DFT results

formula & symmetry & case & method & remark & result \\
\hline
W(110) (clean surface) & - & reaction Hf(MeCp)2Me(OMe) → C14H19HfO* + H* (by C-H scission; Hf(MeCp)2Me(OMe) = methoxo(methyl)bis(methylcyclopentadienyl)hafnium) at a full inhibitor layer of acetic acid (bound by AcOH → C2H3O2* + ½ H2; 7.4 per nm²), 1.48 nm² supercell, gas pressure 10 Pa & transition-state theory on rev-vdW-DF2//r2SCAN+rVV10 & not checked against measurements; from a constrained structure, not a true saddle; the inhibitors move aside, over an unknown barrier; with estimated vibrations & log10 of the reactive sticking coefficient at 250 °C -49.6 \\
metathesis reaction TaF$_{5}$ + Si$_{2}$H$_{6}$ → TaHF$_{4}$ + SiH$_{3}$SiH$_{2}$F in the gas phase & - & - & r2SCAN-D4//ωB97X-D3(BJ) & not checked against measurements & enthalpy of activation at 298 K (singlet pathway, from separated reactants) 67.0 kJ/mol \\
low quartz (SiO$_{2}$) & - & Cu$_{i}$, M$_{tot}$ = 0 μ_B at q = +1, M$_{tot}$ = 1 μ_B at q = 0 & DD-r2SCAN & one charge is never the lowest (negative U); one vibration describes it poorly; such values missed their lab check & Huang–Rhys factor in charge state +1, starting from the geometry of charge state 0 150; effective vibrational energy ħΩ of the charge +1 state along the +1/0 configuration coordinate 20 meV; effective vibrational energy ħΩ of the charge 0 state along the +1/0 configuration coordinate 18 meV; luminescence band width at 0 K for capture of a hole by the defect with charge 0 0.65 eV \\
cubic Pt & Fm$\bar{3}$m, no. 225 & adsorbed H* on the (111) facet, step adsorption of H on unreconstructed Pt(557), A steps ({100} microfacets), 13.6 Å wide terraces, 1 H per 8.3 Å of step, binding to 2 Pt in the edge row & PBEsol & not checked against measurements & E − E(most stable terrace site) -0.19 eV \\
tetragonal intermetallic ZrCd & P4/nmm, no. 129 & - & RPBE + Boltzmann transport with electron-phonon scattering & the same calculation in r2SCAN missed its lab check on Hall coefficients for a constant mean free path & ordinary low-field Hall coefficient R$_{H}$ for B ∥ a at 295 K (negative for electrons) 4.89 ×10⁻¹⁰ m³/C; ordinary Hall coefficient R$_{0}$ in the low-field limit (T = 295 K, H ∥ c, negative for electrons) 1.02 ×10⁻¹⁰ m³/C; direction-averaged ordinary low-field Hall coefficient R$_{H}$ at 295 K (negative for electrons) 3.60 ×10⁻¹⁰ m³/C; phonon-limited Hall mobility at 295 K from direction-averaged transport coefficients 13 cm² V⁻¹ s⁻¹ \\
SeOBr → SeO + Br (gas phase) & - & - & r2SCAN-D4//ωB97X-D3(BJ) & not checked against measurements & bond dissociation energy at 0 K 1.96 eV \\
the gas-phase reaction AlMe2Cl + HF → AlMeFCl + CH4 & - & - & ωB97M-V//PBE0-D3(BJ) & - & heat of reaction at 298 K (ΔH, negative if exothermic) -179.6 kJ/mol; Gibbs free energy of reaction at 298 K and 1 bar -178 kJ/mol; Gibbs free energy of reaction at 500 K and 1 bar -177 kJ/mol; Gibbs free energy of reaction at 700 K and 1 bar -175 kJ/mol \\
reaction Al(CH3)3* → Al(CH3)2* + CH3* on Al/Ni-terminated NiAl(110) precovered with 3.2 CH2CHCH2 per nm² & - & A = 0.94 nm² & rev-vdW-DF2 & this method missed its lab check on clean surfaces' barriers; the saddle has no imaginary mode on a rigid slab & transition-state energy relative to the adsorbed reactant 0.31 eV; transition-state energy referenced to the vapor-phase reactant -0.31 eV \\